YRhAl5 (space group P4/mmm); DFT-r2SCAN; near-Fermi-level density of states (DOS, window half-width ≈ 0.2 eV) 0.251 states/eV per atom
hexagonal MoCu2Al (space group P63/mmc, No. 194); DFT (LDA); near-Fermi-level density of states (DOS, window half-width ≈ 0.2 eV) 1.147 states/eV per atom; spin polarisation in the vicinity of the Fermi level 2.35 %; largest local magnetic moment (spin contribution) 0.072 μB
hexagonal NbIrCo (space group P63/mmc, No. 194), at p = 12 GPa; DFT (LDA); near-Fermi-level density of states (DOS, window half-width ≈ 0.2 eV) 0.726 states/eV per atom
Hf2SiGe (space group Amm2), on the lattice of Ti2SiGe; LAK; near-Fermi-level density of states (DOS, window half-width ≈ 0.2 eV) 0.213 states/eV per atom